Calculated properties

CuAuIn2 (Cmmm) by r2SCAN => average DOS within approximately ±0.4 eV of the Fermi level 0.354 states/eV per atom
A15 Nb3Sn (Pm-3n), Bi dopant on a Sn site, on 1 of 8 sublattice sites by PBE (remark: doubtful) => average DOS within approximately ±0.4 eV of the Fermi level 1.000 states/eV per atom
Ti2TaNbSi8 (Pm) by LDA => average DOS within approximately ±0.4 eV of the Fermi level 0.415 states/eV per atom
NiCu2Al4 (R3m), neutral Ni-on-Al antisite (site 3 of 4), calculated in a cell of 28 atoms by RPBE => average DOS within approximately ±0.4 eV of the Fermi level 0.463 states/eV per atom
Fe3Ge (Pm-3m), neutral Fe vacancy, 32-atom cell by PBEsol => average DOS within approximately ±0.4 eV of the Fermi level 0.825 states/eV per atom, degree of spin polarisation around E_F -46.07 %, net spin magnetization integrated over the cell 47.83 Bohr magnetons, maximum spin magnetic moment on a single atom 2.165 Bohr magnetons
ZrTiN2 (P4/mmm), neutral vacant Ti site, calculated in a cell of 32 atoms by PBE => average DOS within approximately ±0.4 eV of the Fermi level 0.388 states/eV per atom
NbMoN2 (P-6m2), Ti dopant on a Mo site, on 1 of 9 sublattice sites by r2SCAN => average DOS within approximately ±0.4 eV of the Fermi level 0.420 states/eV per atom
AgCu2Sn (P21/m) by LDA => average DOS within approximately ±0.4 eV of the Fermi level 0.242 states/eV per atom
GeSn7 (P-43m), neutral vacant Sn site (next to 4 Sn), calculated in a cell of 32 atoms by PBE+D3(BJ) => average DOS within approximately ±0.4 eV of the Fermi level 0.314 states/eV per atom
WP (P-6m2), neutral vacant W site, calculated in a cell of 36 atoms by PBE => average DOS within approximately ±0.4 eV of the Fermi level 0.404 states/eV per atom
B1 YSe, P dopant on a Se site, 12.5% P doping by PBEsol => average DOS within approximately ±0.4 eV of the Fermi level 0.413 states/eV per atom
CoNiSi4 (R-3m), Ge dopant on a Si site (4-fold site), 6.25% Ge doping by LDA => average DOS within approximately ±0.4 eV of the Fermi level 0.198 states/eV per atom
NbRuCuAl (Pmmm), neutral vacant Ru site, calculated in a cell of 32 atoms by BLYP => average DOS within approximately ±0.4 eV of the Fermi level 0.620 states/eV per atom
Ti2HfCN2 (P3m1) by PBE => average DOS within approximately ±0.4 eV of the Fermi level 0.354 states/eV per atom
CdAl7 (P2/m) by PBEsol => average DOS within approximately ±0.4 eV of the Fermi level 0.412 states/eV per atom
Zr2CSn MAX phase (P63/mmc), Ga substituting for Sn, 25% Ga by r2SCAN => average DOS within approximately ±0.4 eV of the Fermi level 0.332 states/eV per atom
MnFe2Pt3Ni6 (Pmm2) by RPBE => average DOS within approximately ±0.4 eV of the Fermi level 0.809 states/eV per atom, degree of spin polarisation around E_F -35.26 %, maximum spin magnetic moment on a single atom 3.486 Bohr magnetons
TiSn2Se6, I substituting for Se (next to 3 Sn) in a sheet, 1 in 18 by PBE => average DOS within approximately ±0.4 eV of the Fermi level 0.209 states/eV per atom
khatyrkite (Al2Cu), Pd dopant on a Cu site, on 1 of 8 sublattice sites by SCAN => average DOS within approximately ±0.4 eV of the Fermi level 0.344 states/eV per atom
C15 CaAl2 (Fd-3m), neutral Al-on-Ca antisite, calculated in a cell of 24 atoms by WC => average DOS within approximately ±0.4 eV of the Fermi level 0.508 states/eV per atom
Zr3TaAl2C2 (P3m1), O dopant on a C site (next to 6 Zr), on 1 of 8 sublattice sites by PBEsol => average DOS within approximately ±0.4 eV of the Fermi level 0.364 states/eV per atom
TiMo2RuN2 (Imm2) by PBE => average DOS within approximately ±0.4 eV of the Fermi level 0.570 states/eV per atom
CoPtNi2Si4 (P21/m) by r²SCAN+rVV10 => average DOS within approximately ±0.4 eV of the Fermi level 0.265 states/eV per atom
NbMoSe3Te (P3m1), neutral Mo interstitial, 24-atom cell by rev-vdW-DF2 (remark: doubtful: the average over energy may be far from the value at the Fermi level itself, and can even change the other way) => average DOS within approximately ±0.4 eV of the Fermi level 0.532 states/eV per atom
Ge2SbGaTe5 (P3m1), Pb dopant on a Sb site, on 1 of 4 sublattice sites by r²SCAN+rVV10 => average DOS within approximately ±0.4 eV of the Fermi level 0.291 states/eV per atom
Cr3Ge2 (P-6m2), Ga dopant on a Ge site (3-fold site), on 1 of 12 sublattice sites by r2SCAN => average DOS within approximately ±0.4 eV of the Fermi level 0.671 states/eV per atom
ThNi2 (Fd-3m) by r2SCAN => average DOS within approximately ±0.4 eV of the Fermi level 0.975 states/eV per atom
Ti3MoAl8 (Imm2), neutral interstitial O, calculated in a cell of 24 atoms by PBEsol => average DOS within approximately ±0.4 eV of the Fermi level 0.576 states/eV per atom
BaCaNb2O6 (P4mm) by PBEsol => average DOS within approximately ±0.4 eV of the Fermi level 0.243 states/eV per atom
TiVO4 (Cmmm), neutral vacant O site (next to 2 Ti and 1 V), calculated in a cell of 24 atoms by PBE => average DOS within approximately ±0.4 eV of the Fermi level 0.470 states/eV per atom, degree of spin polarisation around E_F 83.70 %, net spin magnetization integrated over the cell 5.997 Bohr magnetons, maximum spin magnetic moment on a single atom 1.400 Bohr magnetons
pyrite IrS2 by LDA (VWN) (remark: doubtful) => average DOS within approximately ±0.4 eV of the Fermi level 0.669 states/eV per atom
HfTaNbC3 (P3m1) by SCAN => average DOS within approximately ±0.4 eV of the Fermi level 0.276 states/eV per atom